Calculated properties

formula; method; W_sep [J/m^2]; d_min (film–substrate) [Å]; junction contact potential [eV]
cubic TaN (100) grown on orthorhombic WTe2 (001); r2SCAN+rVV10; 1.18; 2.82; -1.59